| Crystal | Space group | Functional | Remark | Mixing energy relative to InClBr2 and InIBr2 in the Cm structure [meV atom⁻¹] |
|---|---|---|---|---|
| In2IClBr4 | P1 | DFT-LDA | doubtful: it includes the strain energy of another functional's geometry | 0.789 |